{"compound": "Rh(111) (clean surface)", "system": "ordered monolayer of the phosphonic acid C12H27O3P (R-PO(OH)2 → RPO3H* + ½ H2, R = dodecyl), 4.02 molecules per nm², 1 per cell", "method": "rev-vdW-DF2", "remark": "this kind of calculation missed its lab check", "height of the monolayer's topmost atom above that of the uncoated surface, excluding hydrogen atoms [angstrom]": 13.9}
{"compound": "orthorhombic titanium disilicide (TiSi2)", "space_group": "Fddd, no. 70", "system": "substitutional platinum impurity at the titanium site, rich limits set by the pure elements or spontaneous vacancies, ignoring other compounds", "method": "PBEsol on r²SCAN geometries", "remark": "not checked against measurements", "Pt impurity formation energy in the Ti-rich limit, referenced to bulk Pt [eV]": 1.20, "Pt impurity formation energy in the Si-rich limit, referenced to bulk Pt [eV]": -0.81}
{"compound": "diamond cubic silicon", "space_group": "Fd-3m, no. 227", "system": "pair made of a fluorine interstitial defect and carbon at a substitutional site, charge 0, spin 1/2, about Cs symmetry, nucleus: Si with 4 Si at 2.35 to 2.41 Å, 4.17 Å from the atom with the most spin, mean of 2 alike", "method": "HSE06", "remark": "this charge is never the stable one; probably depends on the cell's size; the isotropic part lacks core polarization", "isotropic ²⁹Si hyperfine parameter A_iso [MHz]": -27.1, "silicon-29 dipolar hyperfine coupling constant (A∥ − A_iso)/2 [MHz]": -0.33}
{"compound": "bare GaAs(110)", "system": "reaction Te (adatom) + As (top layer) → Te (top layer) + As (adatom) (an adatom's exchange into the top layer), 1.35 nm² cell", "method": "r²SCAN+rVV10", "remark": "not checked against measurements", "ΔE_rxn [eV]": 0.12}
{"compound": "TiCl4 adsorbed on the fluorinated m-HfO2(-111) surface with a surface F density of 18.3 nm⁻²", "system": "coverage 0.76 per nm², intact", "method": "r²SCAN+rVV10", "remark": "partly dissociated, with a bond stretched by over 18%; the surface is metastable, as it has a lower form; a bond of the surface opens", "minimum Cl-Hf distance between adsorbate Cl and surface Hf [angstrom]": 2.46, "minimum Ti-F distance between adsorbate Ti and surface F [angstrom]": 2.07, "largest change in Ti–Cl bond distance upon adsorption [angstrom]": 0.558}
{"compound": "free pair of neutral niobium and technetium atoms", "system": "lowest electronic state found, positive if the Tc end is positive", "method": "scalar-relativistic r²SCAN", "dipole moment with the atoms 1.3 Å apart [D]": -0.66, "dipole moment with the atoms 1.4 Å apart [D]": -0.61, "dipole moment with the atoms 1.5 Å apart [D]": -0.62, "dipole moment with the atoms 1.6 Å apart [D]": -0.62, "dipole moment with the atoms 1.8 Å apart [D]": -0.67, "dipole moment with the atoms 2 Å apart [D]": -1.10}
{"compound": "a-Si3N4 surface bearing 4.3 NH2 groups and 4.3 NH groups per nm²", "system": "dichlorobis(cyclopentadienyl)hafnium adsorbed on a full inhibitor layer of acetylacetone (enol) (bound by Hacac + NH2* → C5H7O2* + NH3; 3.4 per nm²), less one molecule per cell,, 1.16 nm² cell", "method": "HSE06-D3(BJ)//r²SCAN+rVV10", "remark": "not checked against measurements; one patch of a glass that a learned potential made; the slab has a lower form", "adsorption energy for molecular (undissociated) adsorption, negative if favourable [eV]": -1.00}
{"compound": "α-alumina", "space_group": "R-3c, no. 167", "system": "substitutional indium impurity at the aluminum site, charge -1, spin 1/2, about C3 symmetry, nucleus: In with 6 O at 2.10 to 2.34 Å, part of the defect and with the most spin", "method": "HSE06", "remark": "this charge is never the stable one; the isotropic part lacks core polarization", "Fermi contact hyperfine parameter a of ¹¹⁵In [MHz]": 11089, "¹¹⁵In anisotropic HF coupling A_aniso (A∥ = A_iso + 2A_aniso) [MHz]": 30.9}
{"compound": "dissociative electron capture by gaseous SiF3(O2CH) to give SiF2(O2CH) + F⁻", "method": "r²SCAN-D4//ωB97X-D3(BJ)", "remark": "not checked against measurements", "thermochemical threshold Eth(0 K) [eV]": 3.38}
{"compound": "a single Cu adatom on one layer of pseudomorphic Nb on Mo(110)", "method": "PBEsol", "remark": "the same calculation in r2SCAN+rVV10 missed its lab check on metal adatoms; the added element's arrangement is assumed", "adsorption energy relative to the free atom (negative = bound) [eV]": -3.781}
{"compound": "gas-phase dissociation CF3CH2CHF2⁻ (rearranged) → CHF2CH2 + CF3⁻", "system": "parent molecule: 1,1,1,3,3-pentafluoropropane", "method": "ωB97M-V//ωB97X-D3(BJ)", "remark": "not checked against measurements; the ion is at best metastable", "energy of dissociation at 0 K [eV]": 2.05}
{"compound": "alpha-cristobalite SiO2 (101) surface, single silanol coverage 4.9 /nm²", "system": "reaction O-AlMeCl* + H2O + H2O → O-AlCl(OH)* + CH4 + H2O (co-reactant's ligand exchange; following O-H* + AlMe2Cl → O-AlMeCl* + CH4; the grafted Al is bonded to one O and one OH of the surface), 1.63 nm² cell", "method": "ωB97M-V//r²SCAN+rVV10", "remark": "r2SCAN+rVV10 missed its lab check on barriers", "Ea (relative to the adsorbed state) [eV]": 1.19, "saddle-point energy relative to the separated reactants [eV]": -0.44, "Eb,rev referenced to the adsorbed products [eV]": 1.92, "ΔE‡_overall, largest rise from any state to a subsequent one, desorption step included [eV]": 1.70}